Simulation summary

[r2SCAN+rVV10] monoclinic BaBOF3 (space group P21/c), Ni_B, 1 of 8 replaced: net spin moment of the cell = 3 μB, largest spin moment on one atom = 1.958 μB
[mBJ] rutile MgF2, Bi_Mg, 1 of 8 replaced: net spin moment of the cell = 1 μB
[BEEF-vdW] Ca6RuO8 (space group I4/mmm), neutral H interstitial, 30-atom cell: net spin moment of the cell = 3 μB, largest spin moment on one atom = 1.338 μB
[DFT-PBEsol] CrIr3 (space group Pm-3m), Si substituting for Cr, 1 in 8 (remark: doubtful): net spin moment of the cell = 7.383 μB